Crystal  Functional  Remark  Result
a-Mg0.8Ta0.2O1.3/Si  r2SCAN with hybrid band edges  a learned potential made the glass; this method failed its lab check  electron injection barrier 1.52 eV; hole injection barrier 3.501 eV
P63/mmc RhTe(10-11) on C2/c LuNbO4(010)  r2SCAN+rVV10 with HSE06 band edges  this method failed a lab check: a barrier's change between two metals on one substrate  electron barrier height 1.12 eV; hole barrier height 4.09 eV
SiGe (110) deposited on InGaP2 (112) [zincblende (110)], fit 2  r2SCAN+rVV10 with HSE06 band edges  not checked against measurements  valence band offset (SiGe relative to InGaP2) 0.60 eV; conduction band offset (SiGe relative to InGaP2) -0.17 eV
ZrNi2Si2 on 4H-SiC (000-1)  r²SCAN  -  interfacial energy γ 1.44 J m-2
Sn on AlSb (001)  r²SCAN  -  interfacial energy γ 0.23 J m-2
NdRhO3 (100) deposited on HfO2 (010) (Pbca)  r2SCAN+rVV10 with HSE06 band edges  4f levels left out  valence band offset (NdRhO3 relative to HfO2) 2.05 eV; conduction band offset (NdRhO3 relative to HfO2) -1.70 eV
YAg (110)/MnSb (10-10)  r2SCAN+rVV10  -  work of separation (WoS) 1.78 J m-2; closest atomic contact across the interface 2.77 Å; contact potential difference V_CPD -1.23 eV
a-La0.8Sc0.2O1.5/monolayer MoS2  r²SCAN  a learned potential made the glass; this method failed its lab check  dielectric layer mass density 5.677 g/cm³; insulator's high-frequency relative permittivity ε_∞ 4.173